Computed values

| formula | system | method | remark | transition-state energy referenced to the reactants at infinite separation [eV] | activation energy E_a referenced to the adsorbed state [eV] |
|---|---|---|---|---|---|
| amorphous SiO2 with 4.1 OH per nm² | reaction [C2H3O2]* + Mo(CO)6 → [C2H3O2]Mo(CO)5* + CO at a full inhibitor layer of acetic acid (bound by AcOH + OH* → C2H3O2* + H2O; 3.4 per nm²), 1.45 nm² cell | optB88-vdW//r2SCAN+rVV10 | not checked against measurements; from a constrained structure, not a true saddle; one patch of a glass that a learned potential made; the slab has a lower form | 0.56 | 1.40 |